Computed values

Formula, Space group, Case, Functional, Remark, Result, experiment
TiV2, "I4/mmm, No. 139", -, HSEsol, -, calculated bandgap energy 0.00 eV, -
GaSe, -, 2D sheet, PBEsol, -, electron affinity χ 3.80 eV, -
Ni5Ga3, Cmmm, "Al substituting for Ga (next to 4 Ga and 8 Ni), 1 in 12", PBEsol, -, DOS within ~0.4 eV of EF 0.465 states/eV per atom, -
HfZr2, P6/mmm, "neutral Zr-on-Hf antisite, 36-atom cell, Zr-rich", optB88-vdW, -, E_form 0.00 eV, -
Ti2RuAu, P4/mmm, "(110) surface, 6.4 Å film", BEEF-vdW, -, WF 4.39 eV, -
TiVMo2N4, "P-6m2, No. 187", "(11-20) facet, 7.0 Å film", r²SCAN, -, calculated bandgap energy 0.00 eV, -
CaNiSi3, "I4mm, No. 107", "neutral calcium vacancy, 25-atom cell", r²SCAN, -, mean radial displacement of the defect's first coordination shell (positive outward) -0.042 Å; displacement d_max of the most displaced host atom 0.100 Å, -
Li2ZnSiS4, "I-4, No. 82", "(100) facet, 5.5 Å film", HSE06, -, ⟨dNN⟩ 2.196 Å; distance between the top and bottom atomic planes of the slab 5.246 Å; shortest nearest-neighbor distance 2.070 Å, -
CrRh2Sn, P4/mmm, "Pt substituting for Rh, 1 in 16", LDA, doubtful: it includes the strain energy of another functional's geometry, substitution energy -0.05 eV, -
alpha-AgGaO2, R-3m, "Cr substituting for Ga, 14.3% Cr", r²SCAN, -, calculated largest energy gap near the Fermi level 1.020 eV; calculated energy of the lowest unoccupied state relative to the highest occupied state 1.020 eV, "undoped AgGaO2 (α, delafossite, R-3m): band gap 2.38 eV"
MgZnSSe, "Cm, No. 8", -, DD-r2SCANH, -, calculated largest energy gap near the Fermi level 3.766 eV; calculated energy of the lowest unoccupied state relative to the highest occupied state 3.766 eV, -
RuIr2NiAl4, "P4mm, No. 99", "(110) facet, 4.2 Å film", PBEsol, -, γ_surf 2.40 J m-2, -